| formula | system | theory | remark | impurity segregation energy from substitutional solution in bulk rhodium, energetically most favourable site (negative if bound) [eV] |
|---|---|---|---|---|
| S at the Σ5 (001) twist grain boundary in fcc Rh | one solute atom per 0.72 nm² | RPBE | the same calculation in r2SCAN missed its lab check | -1.22 |